| formula | theory | remark | result |
|---|---|---|---|
| oxygen vacancy in amorphous In–Ga–Zn–O (In:Ga:Zn = 1:2:1) | r2SCAN + transition-state theory | a learned potential made the glass; not checked against measurements | standard deviation over samples of the activation energy of the defect's diffusivity at charge +2, 100 to 400 °C 0.23 eV |
| oxygen vacancy in amorphous InGaZnO4 | HSE06 (relaxed in HSE06) + transition-state theory with r2SCAN prefactors | a learned potential made the glass; not checked against measurements | standard deviation over samples of the activation energy of the defect's diffusivity at charge +2, 100 to 400 °C 0.15 eV |
| hydrogen interstitial (H_i) in a-In-Ga-Zn-O with In:Ga:Zn = 5:1:6 | DD-PBE0 + transition-state theory with r2SCAN prefactors | a learned potential made the glass; the activation energy is too high, to judge by measurements | standard deviation over samples of the activation energy of the defect's diffusivity at charge +1, 100 to 400 °C 0.11 eV |
| O-site vacancy in 1:2 In:Ga amorphous oxide (cation atomic ratio) | DD-PBE0 + transition-state theory with r2SCAN prefactors | a learned potential made the glass; not checked against measurements | standard deviation over samples of the activation energy of the defect's diffusivity at charge +2, 100 to 400 °C 0.39 eV |
| H at an interstitial site in amorphous In-Ga oxide (In:Ga = 3:1 at. ratio) | DD-PBE0 + transition-state theory with r2SCAN prefactors | a learned potential made the glass; the activation energy is too high, to judge by measurements | standard deviation over samples of the activation energy of the defect's diffusivity at charge +1, 100 to 400 °C 0.22 eV |
| oxygen vacancy in amorphous In–Ga–Zn–O (In:Ga:Zn = 2:1:2) | HSE06 + transition-state theory with r2SCAN prefactors | a learned potential made the glass; not checked against measurements | standard deviation over samples of the activation energy of the defect's diffusivity at charge +2, 100 to 400 °C 0.13 eV |
| H at an interstitial site in amorphous In-Ga oxide (In:Ga = 2:1 at. ratio) | HSE06 (relaxed in HSE06) + transition-state theory with r2SCAN prefactors | a learned potential made the glass; the activation energy is too high, to judge by measurements | standard deviation over samples of the activation energy of the defect's diffusivity at charge +1, 100 to 400 °C 0.12 eV |
| H at an interstitial site in amorphous Ga-Zn oxide (Ga:Zn = 1:2 at. ratio) | HISS + transition-state theory with r2SCAN prefactors | a learned potential made the glass; the activation energy is too high, to judge by measurements | standard deviation over samples of the activation energy of the defect's diffusivity at charge +1, 100 to 400 °C 0.16 eV |